First-principles data

With PBE0-D3(BJ)/SMD//B3LYP-D4, we obtain for Si-Si scission by HF(aq) (Si model cluster: Si(OH)3-SiH3) (3 additional explicit waters, etchant concentration 1 mol/L, associative mechanism, alternative to the lowest-energy path located) (remark: this method missed its lab check) an overall free-energy barrier ΔG‡ (25 °C, largest climb from the reactants or any earlier minimum) of 76.3 kJ/mol.
Calculations on a Zn atom (bonded to 4 O at 1.93 to 2.02 Å) in non-crystalline In–Ga–Zn oxide with [In]:[Ga]:[Zn] = 3:1:2 (quenched structure 6, no defects) with LAK on r²SCAN geometries (remark: such values missed their lab check; a learned potential made the glass) yield a ⁶⁷Zn NMR quadrupolar coupling parameter C_Q of 15.4 MHz.
With ωB97X-D3(BJ), we obtain for the gas-phase reaction MoCl5 + Si(OH)(OSiH3)3 → Mo(OSi(OSiH3)3)Cl4 + HCl (second reactant: a molecular model of a lone silanol; surface modeled: silica) an entropy of activation at 298 K and 1 bar (doublet pathway, from separated reactants) of -220.6 J/(mol K) and a zero-point energy correction to the activation enthalpy from separated reactants (doublet pathway) of -7.8 kJ/mol.
With r²SCAN ΔSCF on r²SCAN+rVV10 geometries, we obtain for a surface O atom (bonded to 2 Al, and to Zr of the adsorbate; accepting an H bond from O; level with the adsorbate-free surface's top heavy atom) beside the adsorbed product of the step O-H* + ZrCp(NMe2)3 → O-Zr(C5H5)(NMe2)2* + HNMe2 on hydroxylated α-Al2O3(0001), with 15.3 bridging OH per nm² (coverage 0.73 per nm²) (remark: its lab check passed, but had no case like this; the product may have lower forms) an O 1s core-electron binding energy (CEBE) from the adsorbate-free substrate's vacuum level on a scale anchored to one measured line of 533.36 eV, an O 1s relative binding energy (substrate line set to zero) of -0.88 eV, an initial-state contribution to the O 1s core-level shift relative to the substrate peak of -0.57 eV and a core-hole screening contribution to the O 1s BE shift relative to the substrate signal of -0.31 eV.
Calculations on a surface Mo atom (bonded to 10 Mo, and to N of the adsorbate; 0.1 Å above the adsorbate-free surface's top heavy atom) beside intact adsorbed aniline on bare Mo(110) slab (adsorbate coverage of 0.89 per nm²) with r²SCAN+rVV10 yield a min. Mo-Mo bond distance of 2.72 angstrom, a longest Mo-Mo bond distance of 3.17 angstrom and a Mo–N bond length to the adsorbate of 2.30 angstrom.
Calculations on the metathesis reaction HfCl4 + AlH(CH3)2 → HfHCl3 + Al(CH3)2Cl in the gas phase with r²SCAN-D4//ωB97X-D3(BJ) (remark: not checked against measurements) yield a H(products) − H(reactants) at 298 K of 28.6 kJ/mol.
With r²SCAN ΔSCF, we obtain for N on Si's site next to Sn on Si's site in diamond cubic Si [Fd-3m] (charge -1, atom: Si with 1 N at 1.84 Å and 3 Si at 2.36 to 2.43 Å, 1.8 Å from the defect) (remark: such values missed their lab check; one k-point can split like atoms by about 0.3 eV; the frozen core may make Si's shifts 10 to 20% too large) an EB(Si 2p) − EB(Si 2p, perfect crystal) of 0.63 eV, an initial-state term of ΔEB(Si 2p) (defective minus perfect crystal) of 0.59 eV and a core-hole screening component of the silicon 2p XPS chemical shift vs. the defect-free crystal of 0.04 eV.
Calculations on the reaction Zr* + 4 F* + 2 CH4(g) → ZrF2(CH3)2(g) + 2 HF(g) at the added Zr atom (originally bonded to 6 F) on β-ZrF4(100) with one added ZrF4 unit (1.54 nm² cell) with ωB97M-V//r²SCAN+rVV10 (remark: r2SCAN+rVV10 missed its lab check on which materials etch) yield an overall reaction energy per removed atom of 6.81 eV.